Calculated properties

boron-doped diamond (Fd-3m, 0.781% of C sites substituted, 1.4×10²¹ cm⁻³), periodic dopants in charge state q = 0, undoped lattice parameters from r2SCAN, w/o SOC
functional: TASK on r2SCAN geometries
remark: not checked against measurements
cell volume times rms matrix element of the dopant potential between valence states separated by 0.76 Å⁻¹ and lying 0.51 eV from the band edge: 21 eV Å³

F-43m GaSb containing 5.5×10²⁰ cm⁻³ of Si_Sb defects (3.12% of Sb sites), periodically arranged neutral impurities, cell dimensions from r2SCAN+rVV10 for the undoped crystal, no spin-orbit interaction
functional: TASK on r2SCAN geometries
remark: not checked against measurements
cell volume times rms matrix element of the dopant potential between valence states separated by 0.52 Å⁻¹ and lying 0.30 eV from the band edge: 27 eV Å³